Calculated properties

When F-exchanged hydroxylated wurtzite ZnO(0001) (initially 5.6 bridging OH per nm², 3.7 OH per nm² converted to F) (surface area of 1.08 nm² per cell) is calculated with r²SCAN+rVV10 (remark: from a provisional projection; the polar slab has an unscreened field), the F-Zn ICOHP (avg.), added F attached to 3 Zn is -0.98 eV and the ⟨ICOBI⟩(F–Zn), added F, CN_Zn = 3 is 0.12.